Computed values

According to HSE (33% exact exchange) defect energies in mass action, Cu-doped CdTe (10^18.7 cm⁻³) grown at 700 °C with an anion share of 1 has a log10 hole carrier concentration (cm-3) of 18.12, a log₁₀ of the concentration of compensating charges in cm⁻³ of 16.37 and a chemical-potential supersaturation of -0.359 eV.
When DyH2 (Fm-3m) is measured, the formation enthalpy is -52.7 kcal/mol (from dissociation pressures). At the r²SCAN level, fluorite-type DyH2 shows a formation energy of -0.80 eV atom⁻¹.
At the r²SCAN level, ThIr3Si2 [Imma] shows a largest site-resolved magnetic moment of 0.12 μB, a μ_0M_s of 0.03 T, an abs((N_↑ − N_↓)/(N_↑ + N_↓)) at EF of 26 % and a lowest energy among non-FM spin configurations, referenced to FM of 11 meV per magnetic atom.
At the r2SCAN+rVV10 level, the (001) surface of LiPaO3 [Immm] (remark: perhaps lowered by a distortion) shows a surface energy of 0.77 J m⁻².
According to r²SCAN, K2ZnSi2O6 [C2221] has a formation energy of -2.58 eV atom⁻¹.
At the r2SCAN+rVV10 level, the (11-20) surface of CuTi2TaS6 [R-3] shows a surface energy of 0.65 J m⁻².
According to GGA-PBE, a LaCu(211) slab [Pm-3m] has a surface energy of 0.82 J m⁻².
According to r2SCAN+rVV10, a KNa2BN2(101) slab [I4/mmm] has an ionization potential (IP) of 1.99 eV.
According to PBEsol, Si: the Si(001) surface with 1 Al, 2 O and 1 H added, structure 2f836e has an energy relative to the initial configuration of -1.19 eV.
At the r²SCAN level, LaPa3As [I4/mmm] shows a theoretical energy band gap of 0.00 eV.
As measured, MoAlB (Cmcm) has a density of 6.373 g/cm³. According to r2SCAN+rVV10, MoAlB MAB phase [Cmcm] has a ρ_calc of 6.43 g/cm³, an E_hull (compound itself excluded from the hull) of -44 meV atom⁻¹, a cohesive energy (E_coh) of 5.83 eV atom⁻¹ and a N(EF) of 0.22 per eV per atom.
According to r²SCAN, LiPbF3 [P4mm] has a magnetic moment of 0.00 μB/atom.
According to r²SCAN, SrLuY3Si4 [Pmmn] has a ρ_calc of 4.80 g/cm³, an E_hull (compound itself excluded from the hull) of 69 meV atom⁻¹, a cohesive energy (E_coh) of 4.86 eV atom⁻¹ and a N(EF) of 0.58 per eV per atom.
According to HSE, CsPaO3 [Pm-3m] has a theoretical smallest direct band-gap energy Eg,dir of 4.95 eV.
At the HSE level, K4SnSe4 [Pnma] shows a theoretical smallest direct band-gap energy Eg,dir of 2.67 eV.
At the r²SCAN level, NaBaScGe2O7 [P-1] shows a V/N of 14.3 A^3/atom.